Computed values

With PET-OMat-S (machine-learned potential), we obtain for the (001) surface of KFeCl3 (Pnma) (21.3 Å film) an E_surf of 0.20 J m⁻².
Calculations on the neutral point defect V_Mo in 2H-MoS2 (under +1% of biaxial strain in the (0001) plane, 24-atom cell, S-rich) with vdW-DF2 (remark: doubtful: it includes the strain energy of another functional's geometry) yield a formation enthalpy of 2.53 eV.